1. a-In-Ga-Zn-O (In:Ga:Zn = 4:1:1) containing an F_i defect, per-site values, averaged: HSE06 (relaxed in HSE06) + transition-state theory with r2SCAN prefactors (remark: a learned potential made the glass; not checked against measurements; a lower hop is often missed; one hop doesn't show how mobile it is) log₁₀(k/s⁻¹) for the lowest-barrier F hop to another site, q = -1, 100 °C -0.4, log₁₀(k/s⁻¹) for the lowest-barrier F hop to another site, q = -1, 250 °C 3.4, log₁₀(k/s⁻¹) for the lowest-barrier F hop to another site, q = -1, 400 °C 5.5